Simulation summary

r2SCAN meta-GGA run on Ga₂AlAs₃ [P3m1, No. 156] finished: lowest optical phonon at the zone centre (negative if imaginary) = 63.90 cm⁻¹, mean lattice thermal conductivity at 300 K = 38.35 W/(m K), lattice thermal conductivity across the c axis at 300 K = 41.77 W/(m K), mean lattice thermal conductivity at 300 K with a single isotope of each element = 39.03 W/(m K)
OFR2 run on NbW3 [P4/mmm] finished: calculated band gap = 0.00 eV